Calculated properties

* clean (100)-oriented TiN surface, reaction MoOCl4 → MoOCl3* + Cl* at a full inhibitor layer of aniline (bound by aniline → C6H6N* + ½ H2; 4.5 per nm²), 1.78 nm² cell: r2SCAN+rVV10 (remark: an unconfirmed saddle) d$_{TS}$(Mo–Cl), reacting atoms 3.15 Å, d$_{TS}$(Cl–Ti), reacting atoms 2.88 Å